| crystal | system | theory | remark | stable charge state across the band gap of bixbyite In2O3 [e] |
|---|---|---|---|---|
| Al in place of In close to the boundary between an amorphous Al2O3 film and the underlying bixbyite-structure In2O3(001) | located in bixbyite-type In2O3 at a distance of 3.7 Å from interface 1 | HSE06 | one site in one model; shallow levels aren't counted | 0.00 |